Calculated properties

1. WSb2F (P-3): r2SCAN+rVV10 formation energy per atom -0.8 eV per atom